{"formula": "a regular O atom near the interface of amorphous SiO2 on amorphous InGaZnO4", "case": "2.2 Å into the amorphous InGaZnO4 from interface 1, total charge +1, reaction: O-H → H on another O, sought towards the channel's middle", "xc": "DFT-HSE06", "remark": "one path at one site in one model; the products have a lower arrangement; not checked against measurements", "reverse energy barrier [eV]": 0.40, "reaction energy, ΔE [eV]": 0.12}
{"formula": "gaseous WCl5(SH)", "case": "name: pentachloro(sulfanyl)tungsten", "xc": "ωB97X-D3(BJ)", "zero-point energy [eV]": 0.471, "lowest harmonic vibrational wavenumber [cm⁻¹]": 37, "highest harmonic frequency ω_max [cm⁻¹]": 2757}